{"compound": "amorphous Al0.5Mg0.5O0.76N0.33 on GaN", "method": "r2SCAN with hybrid band edges", "remark": "a learned potential made the glass", "valence-band offset ΔE_v (barrier for holes from GaN into Al0.5Mg0.5O0.76N0.33) [eV]": 0.280}